{"formula": "wurtzite GaN", "sg": "P63mc", "case": "Re on Ga's site, charge +1, spin 1/2, about Cs symmetry, nucleus: Ga with 4 N at 1.94 to 1.97 Å, 3.34 Å from the atom with the most spin", "xc": "r2SCAN on HSE06 geometries", "nuclear quadrupole coupling constant (NQCC) of gallium-69 [MHz]": -4.10, "Voronoi spin population of the atom [electrons]": 0.001}